Computed values

[DFT (PBEsol)] CsIF6 [R-3], -1% biaxial strain in the (10-10) plane: ΔE vs. the undeformed cell = 0.292 meV per atom, average in-plane stress (tensile positive) = -0.219 GPa
[DFT (PBEsol)] Rh2Al2Sn [P-3m1]: formation enthalpy = -0.6 eV per atom
[hybrid DFT (HSE06)] hexagonal AgCaSb [P6_3mc, No. 186]: calculated minimum direct band gap = 1.093 eV
[hybrid DFT (HSE06)] tetragonal rhenium trioxide [P4/mmm, No. 123]: electronic DOS in a window of about ±0.4 eV centered on the Fermi energy = 0.184 states/eV per atom, ΔE relative to Pm-3m = -4.09 meV per atom